Calculated properties

- cubic Zn<sub>2</sub>AgLa in Fm-3m, No. 225, aluminum substitutional on zinc (Al<sub>Zn</sub>), 1 in 16: r2SCAN lattice constant a 6.921 Å, mean dopant–neighbour distance over the 8 closest atoms 2.995 Å, per-atom volume change ΔV/V<sub>0</sub> 0.228 %
- orthorhombic Mg<sub>2</sub>BaO<sub>3</sub> in Immm, No. 71: HSE06 lattice constant a 3.577 Å, b lattice parameter 4.173 Å, lattice constant c 10.59 Å, theoretical density 4.917 g cm⁻³, mean nearest-neighbor separation 2.151 Å, min. internuclear distance 2.022 Å
- rhombohedral GeBi<sub>2</sub>Te<sub>4</sub> in R-3m, No. 166, tungsten substitutional on bismuth (W<sub>Bi</sub>), 1 in 8: r2SCAN+rVV10 lattice constant a 4.316 Å, lattice constant c 41.64 Å, mean dopant–neighbour distance over the 6 closest atoms 2.836 Å, per-atom volume change ΔV/V<sub>0</sub> -1.626 %
- 4Ha-NbSe<sub>2</sub>, rhodium substitutional on niobium (Rh<sub>Nb</sub>) (site 2 of 3), 1 in 12: r2SCAN+D3(BJ) lattice constant a 3.449 Å, lattice constant c 25.01 Å, mean dopant–neighbour distance over the 6 closest atoms 2.554 Å, per-atom volume change ΔV/V<sub>0</sub> -1.674 %
- hexagonal RbBrCl<sub>2</sub> in P6<sub>3</sub>/mmc, No. 194: r2SCAN lattice constant a 5.343 Å, lattice constant c 14.56 Å
- HfZrSn2Se8 in P-3m1: r2SCAN+D3(BJ) lattice constant a 3.794 Å, lattice constant c 24.85 Å
- tetragonal Cr<sub>5</sub>Nb<sub>3</sub>N<sub>4</sub> in P4mm, No. 99, titanium substitutional on chromium (Ti<sub>Cr</sub>) (site 2 of 5), 1 in 20: r2SCAN (remark: doubtful) lattice constant a 3.019 Å, lattice constant c 14.67 Å, average distance from the dopant site to its nearest neighbor 2.147 Å, per-atom volume change ΔV/V<sub>0</sub> 0.517 %
- monoclinic Al<sub>7</sub>Ag<sub>2</sub>Y<sub>3</sub> in C2/m, No. 12, cadmium substitutional on aluminum (Cd<sub>Al</sub>) (6-fold site), 1 in 21: r2SCAN lattice constant a 9.611 Å, b lattice parameter 5.548 Å, lattice constant c 9.342 Å, mean dopant–neighbour distance over the 6 closest atoms 2.768 Å, per-atom volume change ΔV/V<sub>0</sub> 0.791 %
- B8 MgTe: HSE06 lattice constant a 4.198 Å, lattice constant c 6.838 Å, theoretical density 4.835 g cm⁻³, mean nearest-neighbor separation 2.966 Å, min. internuclear distance 2.966 Å [measured: MgTe (wurtzite, P63mc): density = 3.85 g/cm³]
- orthorhombic SnZn<sub>2</sub>SiN<sub>4</sub> in Pmn2<sub>1</sub>, No. 31: HSE06 lattice constant a 6.342 Å, b lattice parameter 5.638 Å, lattice constant c 5.250 Å, theoretical density 5.901 g cm⁻³, mean nearest-neighbor separation 1.857 Å, min. internuclear distance 1.743 Å
- monoclinic In<sub>8</sub>P<sub>2</sub>SnAs<sub>5</sub> in P2, No. 3, close pair: r2SCAN lattice constant a 8.586 Å, b lattice parameter 12.53 Å, lattice constant c 8.493 Å, d<sub>min</sub>(Sn–Sn) 4.293 Å
- VRbBr<sub>3</sub>, (10-10) film, about 13 Å thick: PBEsol lattice constant a 6.369 Å, b lattice parameter 7.302 Å, mean nearest-neighbor separation 2.779 Å, thickness between the outermost atoms 10.47 Å